Computed values

Calculations on GeSc2Se2Te2 (I-4m2) with WC yield a calculated band gap of 0.2 eV.

Calculations on Nb2P3Ta (Cm, no. 8) (ε_[010] = -3%, uniaxial) with PBEsol yield a longest distance from Nb to its first shell of neighbours of 2.524 Å and a mean transverse strain of 1.013 %.

With MACE-MPA-0+D3(BJ) (machine-learned potential), we obtain for HfO8Ti2Zr (Pm, no. 6) (ε_[001] = +1%, uniaxial) an energy relative to the unstrained cell of 0.251 meV/atom and a uniaxial stress, positive in tension of 0.425 GPa.

Calculations on PbSb2Si (R3m, no. 160) with revTPSS yield a density of states within about 0.2 eV of the Fermi level of 0.403 states/eV per atom and a mean Fermi velocity of 6.487 10⁵ m/s.